Computed values

HSE06 with independent particles gives orthorhombic NiKF5 (P2_12_12_1, #19) (wavelength: 193) an absorption coefficient α at λ = 193 nm from the HSE06 band structure of 71.58 per μm, a HSE06 high-frequency dielectric constant in the independent-particle approximation of 2.90 and an Abbe number from the HSE06 band structure of 14.5. HSE06 with independent particles gives monoclinic BiTl3F6 (P2_1/c, #14) (wavelength: 193) an absorption coefficient α at λ = 193 nm from the HSE06 band structure of 55.74 per μm, a HSE06 high-frequency dielectric constant in the independent-particle approximation of 3.27 and an Abbe number from the HSE06 band structure of 24.5. HSE06 with independent particles gives cubic MoIn3F6 (Fm-3m, #225) (wavelength: 193) an absorption coefficient α at λ = 193 nm from the HSE06 band structure of 77.76 per μm and a HSE06 high-frequency dielectric constant in the independent-particle approximation of 3.98. Experimentally, ZnS (phase not stated) has an electronic permittivity of 5.14 (298 K). HSE06 with independent particles gives cubic ZnS (zinc monosulfide) (Pa-3, #205) (wavelength: 193) an absorption coefficient α at λ = 193 nm from the HSE06 band structure of 96.19 per μm and a HSE06 high-frequency dielectric constant in the independent-particle approximation of 5.88.